DFT results

olivine-type Ca<sub>2</sub>SiS<sub>4</sub> (121) surface / DFT-r2SCAN / surface formation energy: 0.58 J m-2
orthorhombic HfMnP in Pnma, orthorhombic, double counting: fixed, bands: pbesol, kelvin: 300 / PBEsol+DMFT at 300 K with a fixed double counting / smaller of the magnetic-ion shares of the valence and conduction band edge states in DMFT, taken as 0 when no gap exists or a wide band sets it: 0.00 %
monoclinic Ti<sub>5</sub>VC<sub>6</sub> in C2/m, monoclinic / the RPA on formation and cohesion (on r²SCAN's orbitals) (remark: from hcp Ti) / energy of formation from the elements within the RPA: -0.85 eV/atom
hexagonal MgTi<sub>5</sub>Ga<sub>3</sub> in P6<sub>3</sub>/mcm, hexagonal / PBEsol+DMFT at 600 K with a fixed double counting / smaller of the magnetic-ion shares of the valence and conduction band edge states in DMFT, taken as 0 when no gap exists or a wide band sets it: 0.00 %